First-principles data

HSE predicts that Au₂RbPS₄ (I222) has a formation enthalpy of -0.52 eV atom⁻¹. rev-vdW-DF2 predicts that BaSe3 (Cmcm) has a bulk elastic modulus of 21 GPa. HSE predicts that SrGeNb₂O₈ (C2/m) (remark: without LO-TO splitting) has a highest-frequency Γ mode without LO–TO splitting of 945 1/cm. r²SCAN predicts that Al₂GeS (I-42d) has a V/N of 21.9 Å^3/atom.